hexagonal Pd1 Sb1 Tb1 in P6_3/mmc by r2SCAN -> total DOS at the Fermi energy calculated with SOC 0.30 per eV per atom